Calculations on one impact of a neutral 5 eV H atom on Si(100)-(2×1), with one H on each dimer atom (incident along the normal, on a line that passes 1.92 Å from Si 1.2 Å below the top and 0.14 Å from Si 2.5 Å below the top, slab at 0 K, at the moment of the greatest force on the projectile) with PBEsol on r2SCAN geometries (remark: not checked against measurements; one trajectory, not a mean) yield a potential energy V (zero for the slab at rest with the projectile far away) of 4.41 eV. With RPBE on r2SCAN geometries, we obtain for one impact of a neutral 25 eV O atom on rearranged form of amorphous Si3N4 with NH2 and NH (incident along the normal, on a line that passes 1.12 Å from N 4.2 Å below the top and 0.41 Å from Si 5.2 Å below the top, slab at 0 K, at the moment of the greatest force on the projectile) (remark: not checked against measurements; one trajectory, not a mean; a learned potential made the glass) a potential energy V (zero for the slab at rest with the projectile far away) of 12.30 eV.